Computed values

When La4Ga2O (space group I4/mmm, tetragonal) is calculated with r2SCAN, the mean interband ε2 from 800 to 2500 nm is 30.

When La5Pb3I (space group P63/mcm, hexagonal) is calculated with r2SCAN, the interband ε2 (0.5 eV) is 19, the interband ε2 (0.75 eV) is 20, the interband ε2 (1 eV) is 26, the interband ε2 (1.25 eV) is 20, the interband ε2 (1.5 eV) is 17 and the interband ε2 (2 eV) is 17.

When La2Ru2Zn2C (space group C2/m, monoclinic) is calculated with r2SCAN, the bulk modulus is 85 GPa.

We ran r²SCAN+rVV10 on Rb2Li2GeS4 (space group C2/c, monoclinic) and found that its mean electron mass is 0.68 electron masses.

We ran r2SCAN on Ni5RhGa2 (space group Pbam) and found that its electrons per atom (filled shells, Ga 4p) is 2.4 and its band centre from the Fermi level (filled shells, Ga 4p) is -4.23 eV.

When Y3Ag4ScS8 (space group R-3m, rhombohedral) is calculated with r²SCAN+rVV10 shifted to the HSE06 gap, the calculated onset above band gap is 0.33 eV, the onset of direct absorption at 10 per μm is 3.29 eV, the direct absorption at 589 nm is 0.00 per μm and the efficiency of an ideal solar cell 0.5 μm thick by direct absorption is 4.4 %.

We ran r2SCAN on ordered W1.5Mo1.5B2 (space group Amm2, orthorhombic) and found that its interband ε2 (3 eV) is 14 and its interband ε2 (5 eV) is 14.

When BaCu(CO3)F2 (space group P63/m, hexagonal) is calculated with r²SCAN+U, the nearest neighbours (C–O) is 1.28 Å, the nearest neighbours (Cu–F) is 1.90 Å and the nearest neighbours (Ba–F) is 2.87 Å.

We ran r2SCAN on Cu2ZnInS4 (space group I-42m) and found that its nearest neighbours (Cu–S) is 2.29 Å, its nearest neighbours (Zn–S) is 2.33 Å and its nearest neighbours (In–S) is 2.47 Å.

We ran r2SCAN on ordered Pd3Sn0.75Si0.25 (space group P4/mmm, tetragonal) and found that its plasma frequency is 1.85 eV, its rms Fermi velocity is 2.76 ×10⁵ m/s, its resistivity times mean free path is 50.1 ×10⁻¹⁶ Ω m², its lowest plasma frequency is 1.82 eV, its highest plasma frequency is 1.86 eV and its resistivity times mean free path along best axis is 49.7 ×10⁻¹⁶ Ω m².

When YUS4 (space group C2/m, monoclinic) is calculated with r²SCAN+rVV10, the energy above hull is 75 meV/atom, the cohesive energy is 5.63 eV/atom, the density is 4.78 g/cm³ and the formation energy with spin-orbit coupling is -1.874 eV/atom.

When YbAuSn (space group Imm2) is calculated with r2SCAN, the states at the Fermi level per eV per atom of its element (Yb 5d) is 0.15, the states at the Fermi level per eV per atom of its element (Yb 4f) is 1.51, the states at the Fermi level per eV per atom of its element (Au 5d) is 0.040, the states at the Fermi level per eV per atom of its element (Sn 5s) is 0.010 and the states at the Fermi level per eV per atom of its element (Sn 5p) is 0.17.

When ScTi2Zn3 (space group P4/mmm) is calculated with r2SCAN, the log moment slope with log volume is 1.70 and the hydrostatic bulk modulus is 103 GPa.

When V2Co3Ni3 (space group Pmmm, orthorhombic) is calculated with r²SCAN + spin-orbit coupling, the spin magnetisation is 0.10 T.

When SrCu2S2 (space group Pnma) is calculated with r2SCAN, the hole mass (along b) is 0.38 m_e, the hole mass (along c) is 2.3 m_e and the hole mass (along a) is 2.3 m_e.

When RbCoRuF6 (space group P-1) is calculated with HSE06, the calculated least direct gap is 2.53 eV.